Calculations on Ga$_2$InP$_2$As in I$\bar{4}$m2, tetragonal with PET-OMat-S (machine-learned potential) yield a volume of 23.6 Å3/atom. With Stillinger-Weber (force field), we obtain for monoclinic Zn₄SSeTe₂ in Cm (ε_[010] = +1.5%, uniaxial) a volume of 25.1 Å3/atom. With GGA-PBEsol, we obtain for ZrFe$_4$Si$_3$ in P4/mmm, tetragonal a volume of 11.4 Å3/atom. Calculations on AlZnLa in Imm2, orthorhombic (+2% biaxial strain in the (001) plane, other dimensions held) with GGA-PBEsol yield a lowest zone-centre optic mode frequency (negative when imaginary) of 68.94 cm^-1.